monoclinic Mn$_{2}$Fe$_{5}$Ni$_{3}$ in P2/m by r2SCAN => DOS near E$_{F}$ (about ±0.4 eV) 0.655 states/eV per atom, degree of spin polarisation around E$_{F}$ -53.24 %, maximum spin magnetic moment on a single atom 3.502 μB
tetragonal VPd$_{6}$In in P4/mmm by PBEsol => DOS near E$_{F}$ (about ±0.4 eV) 0.746 states/eV per atom, degree of spin polarisation around E$_{F}$ 10.56 %, maximum spin magnetic moment on a single atom 0.184 μB
tetragonal Mo$_{4}$Cr$_{5}$ in I4/mmm by HSE06 => DOS near E$_{F}$ (about ±0.4 eV) 0.481 states/eV per atom
trigonal diiron silicide in P$\bar{3}$m1, Pb$_\text{Si}$, 1 of 12 replaced by HSE12 => DOS near E$_{F}$ (about ±0.4 eV) 0.278 states/eV per atom, degree of spin polarisation around E$_{F}$ -44.31 %, total magnetic moment per cell 59.6 μB, maximum spin magnetic moment on a single atom 3.120 μB
tetragonal Nb$_{2}$Al in I4/mcm by MS-B86bl => DOS near E$_{F}$ (about ±0.4 eV) 0.706 states/eV per atom
tetragonal Ti$_{2}$WRu in P4/mmm, Pd$_\text{Ru}$, 10% Pd-doped by PBEsol => DOS near E$_{F}$ (about ±0.4 eV) 0.757 states/eV per atom
trigonal Ta$_{5}$WAl$_{2}$C$_{4}$ in P$\bar{3}$m1 by r2SCAN+SOC => DOS near E$_{F}$ (about ±0.4 eV) 0.300 states/eV per atom
InNiSn in F-43m, neutral In-on-Ni antisite, 24-atom cell by LDA => DOS near E$_{F}$ (about ±0.4 eV) 0.342 states/eV per atom
monoclinic Ta$_{5}$NbRu$_{6}$ in C2/m, Va$_\text{Ru}^{×}$ (next to 2 Nb, 5 Ru and 6 Ta), supercell size: 24 atoms by mBEEF => DOS near E$_{F}$ (about ±0.4 eV) 0.621 states/eV per atom
orthorhombic TaIr in Pmma by PBEsol => DOS near E$_{F}$ (about ±0.4 eV) 0.771 states/eV per atom
rhombohedral AuSb in R$\bar{3}$m, Bi$_\text{Sb}$, 1 of 14 replaced by r2SCAN => DOS near E$_{F}$ (about ±0.4 eV) 0.441 states/eV per atom
triclinic PtInF$_{6}$ in P$\bar{1}$, Va$_\text{In}^{×}$, supercell size: 32 atoms by HSE06 => DOS near E$_{F}$ (about ±0.4 eV) 0.155 states/eV per atom
Sc8As3Se4 in C2/m, S substituting for Se (site 1 of 3), 25% S by PBEsol => DOS near E$_{F}$ (about ±0.4 eV) 0.455 states/eV per atom
rhombohedral Ge$_{2}$Si$_{5}$C$_{5}$Sn$_{2}$ in R3m, Al$_\text{Ge}$ (site 2 of 2), 1 of 6 replaced by HSE06 => DOS near E$_{F}$ (about ±0.4 eV) 0.113 states/eV per atom
hexagonal PdCoGe in P$\bar{6}$2m, Fe$_\text{Co}$, 1 of 9 replaced by SOGGA (remark: not the ground state; doubtful: the cells may differ in a second way, such as a distortion that only some of them made, so their differences needn't come from the stated change) => DOS near E$_{F}$ (about ±0.4 eV) 0.961 states/eV per atom, degree of spin polarisation around E$_{F}$ -64.06 %, total magnetic moment per cell 10.53 μB
TiAl3-type Pd3In in I4/mmm, Ge substituting for In, 1 in 8 by HISS => DOS near E$_{F}$ (about ±0.4 eV) 0.249 states/eV per atom
tetragonal Ca$_{3}$Pd$_{2}$ in P4/mbm, Va$_\text{Pd}^{×}$, supercell size: 30 atoms by r2SCAN => DOS near E$_{F}$ (about ±0.4 eV) 0.460 states/eV per atom
tetragonal VW$_{2}$MoSi$_{8}$ in P4/mmm by OFR2 => DOS near E$_{F}$ (about ±0.4 eV) 0.229 states/eV per atom
Fe2Co in P-6m2, Ni substituting for Co, 25% Ni by r2SCAN (remark: doubtful: the cells may be in different spin or electronic states, so their differences needn't come from the stated change) => DOS near E$_{F}$ (about ±0.4 eV) 0.995 states/eV per atom, total magnetic moment per cell 26.35 μB
orthorhombic La$_{4}$PtPd$_{3}$ in Pmm2 by PBEsol => DOS near E$_{F}$ (about ±0.4 eV) 0.759 states/eV per atom
monoclinic Cu$_{8}$Li$_{5}$Zn in C2/m by WC => DOS near E$_{F}$ (about ±0.4 eV) 0.286 states/eV per atom
Zr2CoNiSi2 in Pmc21 by PBEsol => DOS near E$_{F}$ (about ±0.4 eV) 0.669 states/eV per atom, alloy formation enthalpy from the Pnma parent compounds ZrCoSi and ZrNiSi 8.423 meV/atom
triclinic Sr$_{3}$In$_{7}$Ga$_{4}$ in P$\bar{1}$, Cd$_\text{In}$ (5-fold site), 1 of 14 replaced by r2SCAN => DOS near E$_{F}$ (about ±0.4 eV) 0.338 states/eV per atom
Zr4AuN3 in #194, F_N center (site 2 of 2), 1/18 substitution by r2SCAN+SOC => DOS near E$_{F}$ (about ±0.4 eV) 0.389 states/eV per atom
triclinic HfNb$_{5}$C$_{4}$ in P$\bar{1}$, Nb$_\text{i}^{×}$, supercell size: 30 atoms by rev-vdW-DF2 => DOS near E$_{F}$ (about ±0.4 eV) 0.423 states/eV per atom
trigonal Rh$_{2}$Pt in P$\bar{3}$m1, Ag$_\text{Pt}$, 1 of 9 replaced by HSE06 => DOS near E$_{F}$ (about ±0.4 eV) 0.998 states/eV per atom
hexagonal niobium disulfide in P$\bar{6}$m2 by GFN1-xTB (tight binding) (remark: doubtful: it relaxed to a cell whose proportions differ from the given one's by over 8%) => DOS near E$_{F}$ (about ±0.4 eV) 1.010 states/eV per atom
tetragonal Ba$_{2}$Zn$_{4}$InGe$_{3}$ in P$\bar{4}$m2, Si$_\text{In}$, 1 of 4 replaced by PBEsol => DOS near E$_{F}$ (about ±0.4 eV) 0.275 states/eV per atom
monoclinic Ti$_{16}$Nb$_{4}$C$_{15}$N in Cm by HSE06 => DOS near E$_{F}$ (about ±0.4 eV) 0.288 states/eV per atom
monoclinic Ti$_{2}$SiGe$_{3}$ in Pm by r2SCAN (remark: doubtful: the average over energy may be far from the value at the Fermi level itself, and can even change the other way) => DOS near E$_{F}$ (about ±0.4 eV) 0.326 states/eV per atom
Hf2ZrTi5N8 in R3m, W substituting for Ti (site 5 of 5), 6.67% W by r2SCAN => DOS near E$_{F}$ (about ±0.4 eV) 0.378 states/eV per atom
monoclinic Co$_{2}$Ni$_{2}$Cu$_{3}$ in Cm by PBEsol => DOS near E$_{F}$ (about ±0.4 eV) 0.973 states/eV per atom, degree of spin polarisation around E$_{F}$ -43.62 %, maximum spin magnetic moment on a single atom 1.633 μB